First-principles data

crystal; symmetry; functional; calculated band gap [eV]
trigonal LiCoS2; No. 164; DFT-HSE06; 1.79
orthorhombic Tl2AgCuTe2; No. 26; DFT-HSE06; 0.82
rhombohedral cesium hexafluoroantimonate; No. 148; GW (G0W0 from r2SCAN); 10.59
monoclinic Rb2OsO4; No. 12; DFT-r2SCAN; 0.51
monoclinic PbMgGe2O6; No. 15; r2SCAN+rVV10; 3.71
monoclinic Ru2SbS3; No. 12; DFT-HSE06; 0.37
Cs3Fe2Cl7F2; C2; r2SCAN+U+rVV10; 2.41
CsInBr3; P21/c; DFT-HSE06; 3.86
monoclinic KLaAlF7; No. 4; r2SCANh; 8.87
hexagonal Be3VN3; No. 187; evGW0; 1.42
Be7P2N8; F-43m; DFT-PBE; 3.20
rhombohedral Rb3LaF6; No. 146; GW (G0W0 from r2SCAN); 9.93